First-principles data

PBEsol run on Ca diffusion along the Σ5 (310)[001] symmetric tilt grain boundary in fcc Rh (remark: the same calculation in r2SCAN missed its lab check) finished: segregation energy relative to the most stable site in bulk Rh (negative = favourable) = -1.81 eV